When TiVO₄ [I-4m2] (starting from the F₂₂₂ structure) is calculated with r2SCAN (remark: doubtful: it includes the strain energy of another functional's geometry), the E_form is -2.92 eV per atom.